Calculated properties

[r²SCAN] Mg3RhAg2In3 (space group P-62m): formation energy from the elements = -0.28 eV/atom
[r²SCAN] Y2Ir3Ge5 (space group No. 72): formation energy from the elements = -0.78 eV/atom
[r²SCAN+rVV10] Fr2Mg2S3 (space group No. 12): formation energy from the elements = -1.54 eV/atom
[r²SCAN] CsUP3O11 (space group No. 14): formation energy from the elements = -2.63 eV/atom
[r²SCAN] TcRu3 (space group No. 194): formation energy from the elements = -0.07 eV/atom
[r²SCAN+U] Ce2PaO4Se (space group P4/mmm): formation energy from the elements = -3.61 eV/atom
[r²SCAN+rVV10] C12H20N10O6Zn (space group No. 2): formation energy from the elements = -0.34 eV/atom
[r²SCAN+rVV10] TlEu2Se3 (space group No. 71): formation energy from the elements = -1.74 eV/atom
[r²SCAN] YRuIn (space group P-62m): formation energy from the elements = -0.40 eV/atom
[r²SCAN] Zr5Pb3Ge (space group No. 193): formation energy from the elements = -0.57 eV/atom
[r²SCAN] Rh5CuIn4 (space group P4/mmm): formation energy from the elements = -0.41 eV/atom
[r²SCAN+rVV10] Al2Po3 (space group No. 44): formation energy from the elements = -0.26 eV/atom
[r²SCAN] Cs4Au7Sn2 (space group No. 166): formation energy from the elements = -0.42 eV/atom
[r²SCAN+rVV10] Fr4CuSb2Cl12 (space group No. 12): formation energy from the elements = -1.64 eV/atom
[r²SCAN] CaYZn2 (space group Fm-3m): formation energy from the elements = -0.31 eV/atom
[r²SCAN] La2RhCu4Ga3 (space group No. 115): formation energy from the elements = -0.42 eV/atom